First-principles data

crystal; symmetry; system; theory; result
Rb2ZnH4; Pnma, #62; Li incorporated on the Zn sublattice (LiZn); r²SCAN with HSE06 band edges; "E_ZPL (electron capture, initial charge 0) 2.97 eV; reorganization energy for electron capture by the q = 0 defect 2.70 eV; avg. phonon energy (e⁻ capture at q = 0) 49 meV; lower limit on the Huang–Rhys factor for electron capture by a center of charge 0 55.7; classical energy barrier to non-radiative electron capture by the defect in charge state 0 0.01 eV"
KSc2F7; Cmmm, #65; interstitial H (H_i); r²SCAN with HSE06 band edges; "(+/−) thermodynamic transition level above the valence band edge 5.88 eV; (+/−) thermodynamic transition level below the conduction band edge 2.47 eV"